First-principles data

Crystal  Space group  Theory  Result
orthorhombic Ga4Rh3Ni  Fmmm, orthorhombic  r2SCAN  unscreened Drude plasma energy 5.73 eV; lowest principal unscreened plasma frequency 4.39 eV; lowest plasmon energy ħω_pl 18.92 eV; fraction of incident sunlight absorbed by an opaque specimen 43 %; visible transmittance T_vis at a film thickness of 10 nm 32 %; width of the energy range where the principal components of Re ε differ in sign 0.00 eV
hexagonal LaSi10  P63/mmc, hexagonal  r2SCAN  position of the reflectivity dip 420 nm; reflectance at the dip minimum 64 %
3R-tantalum carbosulfide  R-3m, rhombohedral  HSE06  computed energy band gap 0.00 eV
tetragonal AgB2O4  I-42d, tetragonal  r2SCAN  linear pressure coefficient of E_g 0.3 meV/GPa; computed bandgap volume deformation potential α_V -0.05 eV; computed direct band gap deformation potential ∂E_g,dir/∂ln V -0.05 eV; volume dependence of the magnetic moment, ∂ln m/∂ln V 0.01; modulus of hydrostatic compression 170 GPa
monoclinic C18H20  P21/c, monoclinic  r²SCAN+rVV10  formation energy from the elements -0.07 eV/atom
tetragonal Ga3Zn5  I-4m2, tetragonal  r2SCAN  CIELAB lightness 93; CIE a* 2; b* -3; CIELAB chroma 4
Ca3SbP  Pnma  r²SCAN+rVV10  b-axis hole effective mass 0.44 m_0; hole effective mass along [100] 0.88 m_0; hole effective mass along c 1.7 m_0
cubic Ni2Ta4C  Fd-3m, cubic  r2SCAN  unscreened Drude plasma energy 1.84 eV; lowest plasmon energy ħω_pl 21.34 eV; fraction of incident sunlight absorbed by an opaque specimen 46 %; visible transmittance T_vis at a film thickness of 10 nm 21 %; mean imaginary part of the interband dielectric function from 800 to 2500 nm 36